{"compound": "a-InGaZnO4 (low density, 5.53 g/cc)", "system": "In atom (with a share of the trapped electrons; neighbours O at 2.07, 2.22, 2.32, 2.58 and 2.60 Å; nearest metal Ga at 2.69 Å; 1.82 Å from the defect) at an O vacancy (charge 0; the missing O was bonded to 2 In and 1 Ga; nearest metals Ga at 1.2 Å, In at 1.8 Å, In at 2.6 Å, Ga at 3.3 Å and Zn at 3.6 Å)", "method": "DFT-r2SCAN", "remark": "not checked against measurements; a learned potential made the glass; with the core hole its sign may differ", "initial-state In 1s core-level binding energy shift relative to the In average in the defect-free film [eV]": 0.06, "ΔEB(In 1s, initial state) with respect to the same site in the defect-free cell [eV]": 0.25}